DFT results

At the r2SCAN level, an Os_Hf center in monoclinic hafnium dioxide in No. 14 (net spin 1 μB at charge -1 and 0 μB at charge -2) (remark: the carrier changes its orbital on the way; such barriers missed their lab check, and real ones can be far lower) shows a classical capture barrier from the configuration-coordinate curves (electron capture at charge -1) of 0.01 eV and a Marcus capture barrier (electron capture at charge -1) of 0.01 eV.
According to HSE06, a S_O center in monoclinic indium gallium zinc oxide in No. 10 (with its cations ordered, on the O site with 1 Ga + 3 In neighbours at a mean 2.15 Å, net spin 1 μB at charge +1 and 0 μB at charge 0, in a metastable form at charge +1) (remark: one charge is never the lowest (negative U); such barriers missed their lab check, and real ones can be far lower) has a classical capture barrier from the configuration-coordinate curves (electron capture at charge +1) of 0.38 eV.